First-principles data

BaHBrCl in Pm
functional: DFT (LDA)
calculated E_gap: 4.91 eV

Mo2 W1 in Cmcm
functional: SCAN
calculated E_gap: 0.00 eV

Al1 B2 N2 P1 in I4̄m2, under 20 GPa
functional: mBJ
calculated E_gap: 1.89 eV

F6 Hf1 V1 in Fm3̄m
functional: DFT-HSE06
calculated E_gap: 3.91 eV

As₂Se₃ (diarsenic triselenide) in P3̄m1, (0001) in-plane biaxial strain of +2.4%, no out-of-plane cell relaxation
functional: HSE06+D3
calculated E_gap: 0.77 eV
experiment: unstrained As2Se3 (amorphous): optical gap = 1.8 eV (300 K, optical absorption)

hexagonal tungsten silicide, uniaxial strain ∥ [11̄00]: -1%
functional: sX-LDA
calculated E_gap: 0.27 eV
experiment: WSi2 (hexagonal, P6222): band gap = 0.4 eV (film, from temperature dependence of resistivity, resistivity versus temperature)

ordered Sc₀.₂₅In₀.₂₅Ga₀.₅N in P2/m, uniaxially strained by +3% along [001], zero transverse strain
functional: DFT-HSE06
calculated E_gap: 1.76 eV

ferroelectric lithium metatantalate in R3c
functional: DFT-r2SCAN
calculated E_gap: 4.36 eV
experiment: band gap = 4.7 eV